Simulation summary

* gaseous Si(allyl)(OMe)3⁺, doublet, cation of: (allyl)trimethoxysilane: ωB97X-D3(BJ) smallest O-Si-allyl angle 79 degrees, largest O-Si-allyl angle 132 degrees